Computed values

Within transition-state theory on optB88-vdW//r²SCAN+rVV10 (no better than guessing on published processes), the initial uptake of MoCl5 after the inhibitor 1-hexene (100 Pa; a layer with a one-molecule gap in each cell wherever it stays) on bare W(110) versus amorphous Si3N4 with 4.3 NH2 and 4.3 NH per nm² (precursor at 10 Pa) (remark: r2SCAN+rVV10 missed its lab check on sticking probabilities; first steps on ideal surfaces, not a film's selectivity; one patch of a glass that a learned potential made; the slab has a lower form; this approach missed its lab check on selectivity; uptake on Si3N4 may be too high; uptake on W(110) is rough) is found to have a log10 of the uptake rate on W(110) over that on Si3N4 (250 °C) of 0.0 and a log10 of the uptake rate on W(110) over that on Si3N4 (400 °C) of -0.1. Within ωB97M-V//ωB97X-D3(BJ), the gas-phase dissociation PO(OMe)2⁺ → P(OMe)2 + O⁺ (remark: not checked against measurements) is found to have a dissociation energy at 0 K of 11.87 eV. Mo(CO)6 adsorbed on a full inhibitor layer of benzenethiol (bound by PhSH → C6H5* + S* + ½ H2; 2.0 per nm²) on clean W(110) surface (1.48 nm² cell, gas at 10 Pa) was studied in transition-state theory on r²SCAN+rVV10 (remark: not checked against measurements; with estimated vibrations), where its log10 of the equilibrium fractional coverage by the intact molecule, ignoring reactions (250 °C) equals -9.3. Within CCSD(T)//ωB97X-D3(BJ), the gas-phase dissociation InOBr → InO + Br (remark: not checked against measurements) is found to have a bond dissociation energy at 0 K of 2.82 eV. Interstitial Cu at the Lomer edge dislocation in Si (space group Fd-3m) (Burgers vector 1/2⟨110⟩, line along ⟨110⟩, glide plane (001), core structure: 5/7 ring, one defect per 15.4 Å of line) was studied in DFT (r2SCAN) (remark: the crystal between the cell's cores is strongly sheared), where its distance from Cu to its nearest atom (at the core, charge +1) equals 2.4 Å, its Löwdin charge of Cu (at the core, charge +1) equals 0.80 e, its distance of its best site from the core's centre (charge +1) equals 2.5 Å and its excess Voronoi volume of its best site in the clean core (charge +1) equals 12.8 %. The reaction O-H* + O-WF5* → (O)2WF4* + HF (later ligand exchange; following O-H* + WF6 → O-WF5* + HF; the grafted W is bonded to one O and one OH of the surface) on amorphous InGaZnO4 with 6.9×10¹⁴ OH/cm² (1.16 nm² cell) was studied in r²SCAN+rVV10 (remark: this method missed its lab check on barriers; one patch of a glass that a learned potential made), where its activation barrier equals 0.91 eV and its reverse barrier (from the adsorbed products) equals 0.69 eV. Within RPBE//r²SCAN+rVV10, the reaction Br(g) → Br(surface) on Br-covered Ir(111) at a coverage of 1.3 Br atoms/nm², starting from the clean surface (0.76 nm² cell) (remark: r2SCAN+rVV10 missed its lab check) is found to have a mean reaction energy (from zero up to this coverage) of -2.36 eV. A surface O atom (bonded to H and 2 Al, and to Ru of the adsorbate; donating 2 H bonds to O; level with the adsorbate-free surface's top heavy atom; one of 2 alike) beside the adsorbed product of the step O-H* + RuCp2 → O-Ru(C5H5)* + CpH on hydroxylated alpha-phase Al2O3 (0001) with 15.3 × 10¹⁴ bridging OH groups per cm² (coverage 0.73 per nm²) was studied in HSE06 ΔSCF on r²SCAN+rVV10 geometries (remark: its lab check passed, but had no case like this; the product may have lower forms), where its core-level O 1s binding energy (from the vacuum level of the adsorbate-free surface, calibrated to one measured line) equals 535.58 eV and its core-level O 1s binding-energy shift (relative to the substrate's own line) equals 1.42 eV.